Calculated properties

Crystal, Space group, Case, Theory, Remark, Result
CuInSb, P4/nmm, cell parameters taken from AuInSb, PBEsol, -, phonon resistivity ρph perpendicular to c at T = 300 K 15.15 uOhm cm; ρph(300 K) along c 21.32 uOhm cm; λep 0.683; average distance an electron travels between collisions at 300 K 6.936 nm
alpha-titanium, -, +2.4% isotropic strain within the (10-10) plane, HISS, without LO-TO splitting, ω_max(Γ) 191 1/cm
W3MoSe8, P-6m2, -1.2% biaxial strain in the (0001) plane, GFN1-xTB (tight binding), doubtful: it relaxed to a cell whose proportions differ from the given one's by over 8%; without LO-TO splitting, ω_max(Γ) 314 1/cm
C2Zr3, R-3m, -, HSE06, doubtful: it includes the strain energy of another functional's geometry, E_f -0.87 eV/atom
KCO2H, Cmcm, -, r²SCAN, without LO-TO splitting, ω_max(Γ) 2932 1/cm
Ga2NSb, Pmc21, at 4 GPa, HSEsol+SOC, -, volume per atom 17.5 A^3/atom
YSi2 (yttrium disilicide), Fddd, -, PBEsol, -, mean density of states in a window of roughly ±0.4 eV centred on EF 0.432 states/eV per atom
paramontroseite vanadium(IV) oxide, -, -, BEEF-vdW, -, mean density of states in a window of roughly ±0.4 eV centred on EF 0.532 states/eV per atom; degree of spin polarisation around EF 96.91 %; largest single-site spin moment (m_max) 1.066 μ_B
AlCu2O4Sc, R-3m, "SL with (m, n) = (1, 1)", PBEsol, -, K0 160 GPa
ZrWC, P-62m, -, HSE12+SOC, -, calculated Eg 0.00 eV
Zn2AgB, R3m, -, PET-OMat-S (machine-learned potential), -, K0 91 GPa
CdSSe2Zn2, Cm, under uniaxial strain of +1% in the [100] direction, r²SCAN, -, E_strained − E_unstrained 0.627 meV atom⁻¹; uniaxial normal stress (compression negative) 0.858 GPa
In3GaP3As, Pm, -0.75% biaxial strain in the (001) plane, r²SCAN, -, min. optical phonon freq. at Γ (imag. as negative) 57.11 1/cm
In7P6Sb, R3m, +1.5% shear deformation between [1-100] and [11-20], PBEsol, without LO-TO splitting, ω_max(Γ) 322 1/cm
MoS2SeTeZr, P1, -, MS0, doubtful: it includes the strain energy of another functional's geometry, Mo2S2SeTe–Zr2S2SeTe mixing energy (Cm endmembers as reference) 92.67 meV atom⁻¹
Rh3Zn, P4/mmm, on the lattice of Cu3Zn, PBEsol, -, electron-phonon resistivity at 300 K 7.1 uOhm cm